First-principles data

Task: estimate the PBEsol+DMFT at 600 K, paramagnetic result for Co3O4 (Fd-3m) (double counting: following, kelvin: 600).
Answer: PM-phase electronic gap within DMFT 0.0 eV, maximum persistent local magnetic moment along one axis in the paramagnetic state (DMFT) 4.8 μ_B and largest unscreened (instantaneous) local moment along one axis within DMFT 4.82 μ_B

Task: estimate the optB86b-vdW result for ordered TaTe₀.₅Se₁.₅ (P3m1).
Answer: volume per atom 23 Å^3/atom

Q: What does r2SCAN give for FeNiSb₄ (iron nickel antimonide) (P2/m)?
A: The calculated band gap is 0.0 eV.

Q: What does r²SCAN with spin-orbit coupling give for Cs2NiSb2 (Cmcm)?
A: The VBM spin splitting (r2SCAN) is 0.000 meV, the α_R (VBM, r2SCAN) is 0.00 eV Å, the conduction-band-edge spin splitting calculated with r²SCAN is 0.000 meV, the Rashba parameter at the conduction band minimum (r2SCAN) is 0.00 eV Å and the valley splitting Δ_v of the valence band edge at the r²SCAN level is 0.000 meV.

Task: estimate the r²SCAN0 result for BeH₂B₂O₅ (C2).
Answer: volume per atom 10 Å^3/atom

Q: What does PBE give for ReNF (P21/c)?
A: The ρ is 10.43 g cm⁻³, the decomposition energy ΔE_d (compound minus competing phases) is 77 meV per atom, the cohesion energy is 5.55 eV/atom and the Fermi-level density of states is 0.29 per eV per atom.

Measurements on BaLa2S4 (Th3P4 type, I-43d) find a density of 5.09 g/cm³ (X-ray density).
Task: estimate the r2SCAN result for BaLa₂S₄ (barium lanthanum sulfide) (Cc).
Answer: ρ 5.01 g cm⁻³, decomposition energy ΔE_d (compound minus competing phases) 17 meV per atom and cohesion energy 5.60 eV/atom

Task: estimate the PBEsol+DMFT at 600 K result for NiVO3 (P-1) (double counting: following, kelvin: 600).
Answer: magnetic-ion contribution to the states at the poorer edge of that gap 81 %

Task: estimate the r²SCAN+rVV10 result for NiVTe2 (Pmna).
Answer: ρ 6.92 g cm⁻³, decomposition energy ΔE_d (compound minus competing phases) 13 meV per atom, cohesion energy 4.12 eV/atom and Fermi-level density of states 0.20 per eV per atom

Task: estimate the r2SCAN result for the Nb-Ga-Sn compound Nb₆GaSn (Pm3̄).
Answer: site magnetic moment (max.) 0.15 μ_B, J_s 0.14 T, magnitude of the spin polarization at the Fermi level 0.0 % and magnetic energy difference ΔE = E_other − E_FM (lowest-energy other order) 4 meV per magnetic atom

Task: estimate the r2SCAN result for Mn₃PbN (manganese lead nitride) (Pm3̄m).
Answer: site magnetic moment (max.) 3.48 μ_B, J_s 0.60 T, magnitude of the spin polarization at the Fermi level 12 % and magnetic energy difference ΔE = E_other − E_FM (lowest-energy other order) -172 meV per magnetic atom

Q: What does r2SCAN give for GdRu₂AlC (gadolinium ruthenium aluminum carbide) (Cmcm)?
A: The volume per atom is 16 Å^3/atom.

Q: What does r²SCANh give for K₂HgN₄O₁₂ (I4̄2m)?
A: The calculated band gap is 4.6 eV.

As measured, Al2CaSi2O8 (anorthite, P-1) has a density of 2.76 g/cm³ (specific gravity).
Q: What does r2SCAN give for Al₂CaSi₂O₈ (P4₂nm)?
A: The ρ is 2.57 g cm⁻³ and the cohesion energy is 6.39 eV/atom.

Task: estimate the r2SCAN result for ThAsN (P4/nmm) (no spin).
Answer: volume per atom 21 Å^3/atom

Q: What does r2SCAN give for B2 YIn (Pm-3m)?
A: The net magnetic moment μ is 0.0 μB/atom.

Experiment gives AgSbSe2 (R-3m) a density of 6.6 g/cm³ (rhombohedral). Experiment gives AgSbSe2 (Fm-3m) a band gap of 0.58 eV (298 K).
Q: What does HSEsol give for AgSbSe₂ (R3̄m)?
A: The calculated E_g^dir is 0.92 eV, the bandgap calculated with spin–orbit coupling (SOC) is 0.11 eV, the ρ is 7.01 g cm⁻³ and the decomposition energy ΔE_d (compound minus competing phases) is 31 meV per atom.

Task: estimate the HSE06 result for K₂TlVO₄ (potassium thallium vanadium oxide) (Ccc2).
Answer: calculated E_g^dir 2.89 eV

Q: What does r2SCAN give for Y2Pd3Si2 (Pbam)?
A: The formation enthalpy is -1.0 eV/atom.

As measured, MnF3 (C2/c) has a formation enthalpy of -1071 kJ/mol, or -2.775 eV/atom (298.15 K).
Q: What does r²SCAN+rVV10 give for MnF₃ (manganese fluoride) (C2/c)?
A: The formation enthalpy is -2.9 eV/atom.

Q: What does r2SCAN give for CaMg₂FeH₈ (calcium magnesium iron hydride) (P3̄m1)?
A: The ρ is 2.42 g cm⁻³, the decomposition energy ΔE_d (compound minus competing phases) is 6 meV per atom and the cohesion energy is 2.82 eV/atom.

Q: What does r2SCAN give for Ga₂Fe₂GeN₅ (C2)?
A: The formation enthalpy is -0.3 eV/atom.

Task: estimate the r2SCAN result for Nb2MnB2 (P4/mbm).
Answer: ρ 7.57 g cm⁻³, decomposition energy ΔE_d (compound minus competing phases) 45 meV per atom, cohesion energy 6.33 eV/atom and Fermi-level density of states 0.60 per eV per atom

Q: What does r²SCAN+U give for betaI-CoLi₂SiO₄?
A: The ρ is 3.34 g cm⁻³ and the decomposition energy ΔE_d (compound minus competing phases) is -33 meV per atom.

Task: estimate the PBE result for Ba₄Al₂O₇ (barium aluminum oxide) (R3̄m).
Answer: formation enthalpy -2.6 eV/atom

Q: What does r2SCAN give for Cs₂NaLaAs₂ (cesium sodium lanthanum arsenide) (P4̄m2)?
A: The calculated band gap is 1.7 eV.

When CsH (B1, Fm-3m) is measured, the density is 3.4 g/cm³. When CsH (Fm-3m) is measured, the cohesive energy is 1.78 eV per atom (atomization energy per formula unit).
Q: What does r²SCAN+rVV10 give for CsH (cesium hydride) (P6₃/mmc)?
A: The ρ is 3.58 g cm⁻³, the decomposition energy ΔE_d (compound minus competing phases) is 30 meV per atom and the cohesion energy is 1.83 eV/atom.

Task: estimate the r2SCAN result for the V-Cr compound VCr (Cmmm) (no spin).
Answer: formation enthalpy 0.1 eV/atom

Q: What does r2SCAN give for Ni₂O₃ (nickel oxide) (R3̄c)?
A: The volume per atom is 9 Å^3/atom.

Task: estimate the r2SCAN result for HfMn6Ga6 (Amm2).
Answer: site magnetic moment (max.) 3.23 μ_B, J_s 0.00 T, magnitude of the spin polarization at the Fermi level 0.0 % and magnetic energy difference ΔE = E_other − E_FM (lowest-energy other order) -99.2 meV per magnetic atom

Q: What does PET-OMat, harmonic, on a structure that the potential relaxed and DFT didn't give for Cs₄Pu₃O₁₂ (cesium plutonium oxide) (Immm)?
A: The lowest Γ-point optical phonon frequency from a machine-learned potential (negative if imaginary) is 37 cm-1, the ω_max(Γ) (MLIP, no LO-TO splitting) is 777 cm-1, the phonon ω_min over cell-doubling q (ML potential, < 0 if imaginary) is -152 cm-1, the largest imaginary phonon frequency from a machine-learning potential (given as negative, 0 if none) is -152 cm-1 and the highest phonon wavenumber calculated with a machine-learning force field is 805 cm-1.

Q: What does r2SCAN give for La₃TlAs (lanthanum thallium arsenide) (Cmcm)?
A: The ρ is 6.73 g cm⁻³, the decomposition energy ΔE_d (compound minus competing phases) is 54 meV per atom, the cohesion energy is 4.29 eV/atom and the Fermi-level density of states is 0.76 per eV per atom.